In2SSe2, As dopant on a Se site (site 1 of 2) in a sheet, 1 out of 8 | TASK (remark: doubtful) | ionization potential (IP): 5.96 eV
Al8C3N4 in R-3m, No. 166, Si dopant on a C site (6-fold site), 1 out of 9 | PET-MAD-S 1.6 (machine-learned potential) | energy of substitution: 3.33 eV